[r2SCAN meta-GGA] Si vacancy-4H complex in the near-interface region of SiO₂ on strained Si₀.₇₅Ge₀.₂₅(110) matched to Si, 2.9 Å into the Si0.75Ge0.25 from interface 1 (remark: one site in one model; includes a wider rearrangement of the stack; its rebonding leaves an atom further out short of a bond; not checked against measurements): −ΔE for the capture of 4 free H atoms, with q = 0 before and after capture = 10.87 eV, binding energy vs. 4 free H atoms (bound if > 0), Fermi energy at the valence-band maximum of Si₀.₇₅Ge₀.₂₅ = 10.87 eV, Eb(4 H), free-atom reference, positive if bound, EF = E_VBM + Eg/2 of Si₀.₇₅Ge₀.₂₅ = 10.87 eV